With hybrid DFT (HSE06), we obtain for Sc2Ge2Te5 (P-3m1) a calculated band gap of 1.0 eV.

With DFT-PBE, we obtain for CoNiSSe (P-6m2) a lattice constant a of 3.519 Å, a lattice constant c of 20.94 Å, a density of 6.764 g/cm³ and a mean distance to the nearest neighbour of 2.395 Å.

Calculations on ZrPtS4 (P2/m) (-2% biaxial strain in the (100) plane) with PBE+rVV10L yield a calculated band gap of 0.5 eV.

Calculations on ordered Sn0.5Si0.5O2 (P2) (+1.5% uniaxial strain along [010], other dimensions held) with DFT-PBEsol yield an energy relative to the unstrained cell of 0.054 meV/atom and a uniaxial stress, positive in tension of 0.470 GPa.

With DFT-PBEsol, we obtain for Cd2HgF6 (P-3m1) a static dielectric constant of 9.

Calculations on Ge2SbGaTe5 (P3m1) (+3% biaxial strain in the (0001) plane) with vdW-DF-C09 (remark: doubtful) yield a density of states within about 0.2 eV of the Fermi level of 0.200 states/eV per atom.

Calculations on Pb2TiNbO6 (Pmm2) with DFT (LDA) yield a density of states within about 0.2 eV of the Fermi level of 0.240 states/eV per atom.

Calculations on TaRu3 (Pm-3m) with DFT-PBE yield an elastic constant C44 of 171.0 GPa, a Poisson's ratio (Hill average) of 0.298, a longitudinal speed of sound in a polycrystal of 5.767 km/s, a transverse speed of sound in a polycrystal of 3.092 km/s and an elastic Debye temperature of 418.1 K.

With HSE06@PBE, we obtain for CdZnTe2 (R3m) a calculated band gap of 1.6 eV.

Calculations on alpha-SnO (+1.2% biaxial strain in the (001) plane) with r2SCAN+D3(BJ) yield a lowest optical phonon at the zone centre (negative if imaginary) of 112.7 cm⁻¹.

With DFT-PBEsol, we obtain for Cd4As2S (P3m1) (-3% biaxial strain in the (0001) plane, other dimensions held) a mean distance to the nearest neighbour of 2.483 Å, a shortest distance from As to its first shell of neighbours of 2.445 Å and a longest distance from As to its first shell of neighbours of 2.849 Å.

Calculations on ordered Mg0.5Zn0.5Te (P3m1) with DFT-PBEsol yield a volume of 31 Å³/atom.

Calculations on PdWTe4 (P-3m1) with DFT (r2SCAN) yield a calculated band gap of 0.0 eV.

Calculations on Ga4Br7 (R-3m) with HSE06@PBE yield a calculated smallest direct gap of 2.911 eV.

With SevenNet-0 (machine-learned potential), we obtain for SnGeO2Te2 (Cmmm) a lowest optical phonon at the zone centre (negative if imaginary) of -156.8 cm⁻¹.

Calculations on CoNiPI (P3m1) with DFT-PBE yield a formation energy of 0.0 eV/atom.

With DFT-PBE, we obtain for LaY (P-6m2) (+3.6% biaxial strain in the (0001) plane, other dimensions held) a density of states within about 0.2 eV of the Fermi level of 1.999 states/eV per atom, a mean Fermi velocity of 2.565 10⁵ m/s and a mean in-plane stress, positive in tension of 2.407 GPa.

Calculations on SnGeSeTe (R3m) with DFT-PBE yield a volume of 28 Å³/atom.

With PBE0, we obtain for K3Cl2Br (P-3m1) (+1% biaxial strain in the (0001) plane) a calculated smallest direct gap of 6.771 eV.

With WC, we obtain for MnVAsP (P3m1) a density of states within about 0.2 eV of the Fermi level of 0.712 states/eV per atom, a mean Fermi velocity of 2.270 10⁵ m/s, a spin polarisation near the Fermi level of -4.03 % and a largest spin moment on one atom of 1.824 μB.

Calculations on ordered Hf0.75Zr0.25O2 (Pmm2) (+2% uniaxial strain along [010]) with DFT-PBE yield a lattice constant a of 3.555 Å, a lattice constant b of 7.337 Å, a lattice constant c of 5.236 Å, a density of 9.177 g/cm³, a mean distance to the nearest neighbour of 2.065 Å and a shortest distance from O to its first shell of neighbours of 2.053 Å.

With PET-OMat-S (machine-learned potential), we obtain for Co3Pt2Pd2 (I4/mmm) a lowest optical phonon at the zone centre (negative if imaginary) of 56.89 cm⁻¹.

With RPBE, we obtain for Ba2CuWO6 (I4/mmm) a density of states within about 0.2 eV of the Fermi level of 0.261 states/eV per atom and a largest spin moment on one atom of 0.000 μB.

With PBE+U, we obtain for Cs2AgFeF6 (P-3m1) a volume of 19 Å³/atom.

With DFT (r2SCAN), we obtain for ZrTiVN3 (P3m1) (+1.6% uniaxial strain along [1-100]) a mean transverse strain of -0.418 %.

Calculations on InGaAlSb3 (Cm) with PET-OMat-S+D3(BJ) (machine-learned potential) yield a formation energy of 0.0 eV/atom.

Calculations on C11b WSi2 with DFT-PBEsol yield a lowest optical phonon at the zone centre (negative if imaginary) of 263.0 cm⁻¹.

With DFT-PBEsol, we obtain for TaSbO5 (Amm2) a volume of 14 Å³/atom.

With LAK, we obtain for BaPbSn2O6 (Amm2) (remark: doubtful) a hole mass (harmonic mean over directions) of 1.481 m_e.

Calculations on PtNi5Si3 (Amm2) (-1.2% biaxial strain in the (001) plane) with PET-OMat-S (machine-learned potential) (remark: doubtful: it relaxed to a cell whose proportions differ from the given one's by over 8%) yield a volume of 12 Å³/atom.

Calculations on ordered Hf0.5Zr0.5 (P-6m2) with DFT (LDA) yield a formation energy of 0.0 eV/atom.

With PBE+U, we obtain for Eu2AgGa10Si2 (P4/nbm) a formation energy of -0.2 eV/atom.